DFT results

With vdW-DF-C09, we obtain for a sheet of NbSTe (R3m) (3 layers) (remark: doubtful) an electron work function of 5.10 eV.

With PBEsol, we obtain for the PtNiGe₂(100) surface (Pmn2₁) (thickness t = 3.6 Å) (remark: doubtful) an electron work function of 4.92 eV.